Calculated properties

Crystal  Symmetry  Theory  Volume [Å^3/atom]
Co$_8$Ge$_3$As$_5$  Pm  DFT-r2SCAN  13.0
In$_2$Al$_2$SbAs$_3$  C2  r2SCAN+rVV10  26.7